First-principles data

PBE+D3(BJ) gives an ultrathin sheet of Sb2S3 (#12) (3L) a theoretical smallest direct gap of 0.906 eV. When bulk Sb2S3 (Pnma) is measured, the smallest direct gap is 1.72 eV (single crystal, optical absorption).
DFT-PBEsol gives a neutral Ga vacancy defect (Vac(Ga)) (site 4 of 5) in Ga5Al3As8 (#156) (48 atoms per supercell) (remark: doubtful) a net spin moment of the cell of 0.918 μB.
SCAN predicts that TaNbMoWAs8 (Cm) (remark: doubtful: it includes the strain energy of another functional's geometry) has an energy of mixing from TaNbW2As8 and TaNbMo2As8 in the Cm structure of -0.824 meV/atom.
DFT-r2SCAN predicts that VTaC2 (P4/mmm) has an elastic Debye temperature of 713.4 K.
DFT-PBE gives a (010)-oriented slab of InAl2P3 (around 12 Å thick, {110} surface in the parent cubic setting) a lattice constant a of 3.991 Å, a lattice constant b of 5.652 Å, a mean distance to the nearest neighbour of 2.392 Å and a height between the outermost atoms of 10.60 Å.
DFT-PBEsol predicts that the (10-10) surface plane of Cs5RbCl6 (#164) (12.6-Å-thick slab) has an electron affinity of 2.1 eV.
DFT-PBE predicts that Sc5AlN6 (#12) has a lowest optical phonon at the zone centre (negative if imaginary) of 159.3 cm⁻¹.
MS2 predicts that the (100) surface plane of byströmite (MgSb2O6) (7.1-Å-thick slab) has an ionization energy of 8.4 eV.
DFT-PBE gives the (11-20) surface of PbGe2C (P-6m2) (7.9 Å film) a mean distance to the nearest neighbour of 2.126 Å, a distance between the film's outermost nuclei of 7.537 Å and a shortest distance between two atoms of 1.908 Å.
DFT-PBE predicts that the (11-20) surface plane of ferroelectric LiTaO3 (10.4-Å-thick slab) has an electron affinity of 3.2 eV.
DFT-PBE gives the (010) surface plane of BiSbO4 (#65) (11.2-Å-thick slab) a surface energy of 0.4 J/m2.
DFT-PBE predicts that Hf3As2S3 (#189) has a volume of 21 Å³/atom.
DFT-PBE predicts that substitutional Zr on the Hf site (Zr(Hf)) in C15 HfZn2 (substituted fraction x = 1/8) (remark: doubtful) has a density of states within about 0.4 eV of the Fermi level of 0.908 states/eV per atom.
PET-OMAD-S (machine-learned potential) gives TiVSi4 (F222) a volume of 13 Å³/atom.
DFT-PBEsol gives Zn2SnGeO6 (#146) a theoretical widest gap near the Fermi level of 1.839 eV and a theoretical gap between filled and empty levels of 1.839 eV.
PET-OMAD-S (machine-learned potential) predicts that substitutional Sn on the As site (Sn(As)) in KCu4As2 (#166) (substituted fraction x = 1/8) has a substitution energy of 0.6 eV.
MACE-MPA-0 (machine-learned potential) gives the (101) surface plane of Co2B (#140) (8.0-Å-thick slab) a surface energy of 2.7 J/m2.
HSE06@PBE gives an ultrathin sheet of Sb2Se3 (#62) (1L nanosheet) a theoretical band gap of 1.4 eV. As measured, bulk Sb2Se3 (orthorhombic, Pnma) has a band gap of 1.2 eV.
PET-OMat-S (machine-learned potential) gives neutral Sn on the Hf site (Sn(Hf)) in Hf2CSn MAX phase (32 atoms per supercell, pure elements as reference) a formation energy of 4.4 eV.
DFT-r2SCAN gives the (11-20) surface plane of CoNiAs2 (#164) (7.2-Å-thick slab) a surface energy of 1.2 J/m2.
DFT (LDA) predicts that an ultrathin sheet of InGaSe2 (#186) (3L) (remark: doubtful) has an ionization energy of 5.2 eV.
revPBE predicts that substitutional Sb on the Mg site (Sb(Mg)) (next to 1 S and 3 Se) in Mg3SSeTe (#156) (substituted fraction x = 1/12) (remark: doubtful: the moment doesn't fit the electron count, so bands are partly filled on this k-mesh) has a net spin moment of the cell of 0.778 μB and a largest spin moment on one atom of 0.208 μB.
DFT-r2SCAN predicts that substitutional Ta on the W site (Ta(W)) in W2MoSi6 (#21) (substituted fraction x = 1/8) (remark: doubtful: it includes the strain energy of another functional's geometry) has a substitution energy of -0.5 eV.
WC gives the (11-20) surface plane of alpha-LiGaO2 (8.7-Å-thick slab) an ionization energy of 6.0 eV.